crystal & space group & system & theory & volume [Å³/atom] \\
\hline
cubic ZnO$_{2}$ & - & - & r2SCAN50 & 9.3 \\
KB$_{3}$S$_{5}$ & P1 & - & r2SCAN+D3(BJ) & 20.1 \\
ordered In$_{0.4}$Ga$_{0.6}$P$_{0.8}$Sb$_{0.2}$ & R3m & biaxially strained by +0.8% in the (0001) plane & PET-MAD-S 1.6 (machine-learned potential) & 24.4 \\
Hf4Ir4BiSb3 & P-43m & - & PBEsol & 20.8 \\
Mo$_{3}$SSe$_{4}$Te & Cm & biaxially strained by -3.6% in the (100) plane & rVV10 & 21.1 \\
TaW$_{3}$Se$_{7}$Te & P3m1 & - & HSE06+D3(BJ) & 19.8 \\
W3N & P6322 & - & rev-vdW-DF2 & 13.2 \\
PdIr$_{2}$Si$_{2}$ & P$\bar{3}$m1 & - & PBEsol & 14.3 \\